Q: What does DFT (r2SCAN) give for the (100) surface of BeCN2 (space group Pna21)?
A: The surface energy per unit area is 1.5 J/m².

Task: estimate the r2SCAN+rVV10 result for the (11-28) surface plane of MoS2Se2W (space group P-6m2).
Answer: surface energy per unit area 1.2 J/m²

Q: What does DFT (r2SCAN) give for the (211) surface of Zr5Cu16Zn3 (space group P-43m)?
A: The surface energy per unit area is 1.7 J/m².

Task: estimate the DFT (r2SCAN) result for the (213) surface plane of Al2NbTi (space group I4/mmm).
Answer: surface energy per unit area 2.1 J/m²

Q: What does DFT (r2SCAN) give for the (01-15) surface of Ba3Y4O9 (space group R32)?
A: The surface energy per unit area is 1.0 J/m².

Task: estimate the DFT (r2SCAN) result for the (0001) surface plane of B3Ir3Ru2 (space group P-6m2).
Answer: surface energy per unit area 2.5 J/m²

Task: estimate the DFT (r2SCAN) result for the (103) surface plane of Ac2NTe (space group P4/nmm).
Answer: surface energy per unit area 0.5 J/m²

Q: What does DFT (r2SCAN) give for the (100) surface plane of Cu11La12Sb16 (space group P-4)?
A: The surface energy per unit area is 0.9 J/m².